Simulation summary

W/W(100), single adatom | transition-state theory on r2SCAN+rVV10 (remark: this method missed its lab check on barriers; probably depends on the cell's size; the slab's magnetism may be an artefact) | rate per path of hopping in the easiest direction (25 °C): 4.6e-21 s⁻¹ | rate per path of hopping in the easiest direction (100 °C): 1.8e-14 s⁻¹ | rate per path of hopping in the easiest direction (250 °C): 5.7e-07 s⁻¹ | rate per path of hopping in the easiest direction (400 °C): 0.0082 s⁻¹
a single Mo adatom on Ru(0001) with Mo in a quarter of its top layer | transition-state theory on RPBE with r2SCAN+rVV10's prefactor (remark: not checked against measurements; the added element's arrangement is assumed) | rate per path of hopping in the easiest direction (25 °C): 0.0029 s⁻¹ | rate per path of hopping in the easiest direction (100 °C): 3.2 s⁻¹ | rate per path of hopping in the easiest direction (250 °C): 9200 s⁻¹ | rate per path of hopping in the easiest direction (400 °C): 760000 s⁻¹
a single Cu adatom on Cu(100) with a quarter monolayer of S | transition-state theory on r2SCAN+rVV10 (remark: not checked against measurements; the added element's arrangement is assumed) | rate per path of hopping in the easiest direction (25 °C): 0.11 s⁻¹ | rate per path of hopping in the easiest direction (100 °C): 63 s⁻¹ | rate per path of hopping in the easiest direction (250 °C): 84000 s⁻¹ | rate per path of hopping in the easiest direction (400 °C): 4.5e+06 s⁻¹
single Cu adatom on Co(0001) with 0.25 ML Ge substituted into the top layer | transition-state theory on RPBE (remark: not checked against measurements; the added element's arrangement is assumed) | rate per path of hopping in the easiest direction (25 °C): 2.3e+07 s⁻¹ | rate per path of hopping in the easiest direction (100 °C): 2.1e+08 s⁻¹ | rate per path of hopping in the easiest direction (250 °C): 2.7e+09 s⁻¹ | rate per path of hopping in the easiest direction (400 °C): 1.1e+10 s⁻¹
Mo/Mo(211), single adatom | transition-state theory on r2SCAN+rVV10 (remark: this method missed its lab check on barriers; the slab's magnetism may be an artefact) | rate per path of hopping in the easiest direction (25 °C): 86 s⁻¹ | rate per path of hopping in the easiest direction (100 °C): 11000 s⁻¹ | rate per path of hopping in the easiest direction (250 °C): 2.9e+06 s⁻¹ | rate per path of hopping in the easiest direction (400 °C): 6.4e+07 s⁻¹
a single Cu adatom on Ta(110) with Zr in a quarter of its top layer | transition-state theory on RPBE with r2SCAN+rVV10's prefactor (remark: not checked against measurements; the added element's arrangement is assumed) | rate per path of hopping in the easiest direction (25 °C): 150 s⁻¹ | rate per path of hopping in the easiest direction (100 °C): 17000 s⁻¹ | rate per path of hopping in the easiest direction (250 °C): 3.8e+06 s⁻¹ | rate per path of hopping in the easiest direction (400 °C): 7.4e+07 s⁻¹
single Cu adatom on one layer of pseudomorphic Pt on Ir(111) | transition-state theory on r2SCAN+rVV10 (remark: not checked against measurements; the added element's arrangement is assumed; only a scale, as the barrier is under 3 kT) | rate per path of hopping in the easiest direction (400 °C): 1.2e+11 s⁻¹